At the r²SCAN+rVV10 level, HfBCl (P-3m1) shows an E<sub>f</sub> of -1.49 eV/atom.

According to r²SCAN+rVV10, SbOCl (C2/c) has an E<sub>f</sub> of -1.31 eV/atom. In the lab, SbOCl (monoclinic, P21/c) shows a formation enthalpy of -374 kJ/mol.

According to DFT-PBEsol, ZrIrPt (Pnma) has an E<sub>f</sub> of -0.85 eV/atom.

At the DFT-PBEsol level, Cd<sub>2</sub>B<sub>5</sub>O<sub>9</sub>I·H<sub>2</sub>O (P1) shows an E<sub>f</sub> of -1.93 eV/atom.